Computed values

Compound; Space group; Functional; Remark; Result
BaNi2P4; Cccm; r2SCAN; -; "signed distance to the hull of all other phases (positive above) 23 meV per atom; Fermi-level density of states 0.37 per eV per atom"
Fe8TiO14; R3; r2SCAN+U; -; signed distance to the hull of all other phases (positive above) 25 meV per atom
SmCo2RuB2; Cmmm; r2SCAN; -; signed distance to the hull of all other phases (positive above) 54 meV per atom
RbHfAsSe; R3m; r2SCAN; with spin-orbit coupling; signed distance to the hull of all other phases (positive above) 51 meV per atom
AuTi2(PO4)3; R-3c; HSE06; with spin-orbit coupling; signed distance to the hull of all other phases (positive above) 52 meV per atom
Sr3Sc4O9; R3; r2SCAN; -; "signed distance to the hull of all other phases (positive above) 27 meV per atom; cohesive energy per atom 6.48 eV/atom"
BiCu15CdZn8Ge7S32; P1; r2SCANh; with spin-orbit coupling; signed distance to the hull of all other phases (positive above) 26 meV per atom
MnVO4; I41md; r2SCAN+U; -; signed distance to the hull of all other phases (positive above) 33 meV per atom
Cs2Sr3Ti4O11F2; Fmm2; r2SCAN+rVV10; -; signed distance to the hull of all other phases (positive above) 17 meV per atom
K2BiS2; P-1; r2SCAN+rVV10; -; signed distance to the hull of all other phases (positive above) 81 meV per atom
SrHfN2; P4/nmm; r2SCAN; -; signed distance to the hull of all other phases (positive above) -93 meV per atom
bismuth trioxide; R3; r2SCAN; -; signed distance to the hull of all other phases (positive above) 38 meV per atom
Li4HgCdSn2S8; P1; r2SCAN+rVV10; -; signed distance to the hull of all other phases (positive above) 39 meV per atom
Bi3Ge3O11; Pn-3; r2SCAN; with spin-orbit coupling; signed distance to the hull of all other phases (positive above) 52 meV per atom
Sr29La2O32; Cmmm; r2SCAN; -; signed distance to the hull of all other phases (positive above) 19 meV per atom
LaEuN3; Cmcm; r2SCAN; -; "signed distance to the hull of all other phases (positive above) 19 meV per atom; Fermi-level density of states 0.38 per eV per atom"